Simulation summary

At the PET-OMat-S (machine-learned potential) level, InGa4P3NSb (Cm) (remark: doubtful: the cell and its end members may not have kept one structure) shows a ΔH_mix relative to InGa4P4Sb (Imm2) and InGa4N4Sb (Imm2) of 68.58 meV/atom.